Simulation summary

formula  case  theory  remark  mean bond length of O bound to 4 cations (at the face with the higher vacuum level) [Å]  mean Bader charge of O bound to 4 cations (at the face with the higher vacuum level) [e]
free-standing Hf0.5Zr0.5O2 slab (parent phase: polar orthorhombic Pca21, orientation: (010), cation layers: 7)  c-axis polarization, alternating hafnium and zirconium planes, uncovered surfaces  r²SCAN+rVV10  not checked against measurements  2.26  -1.35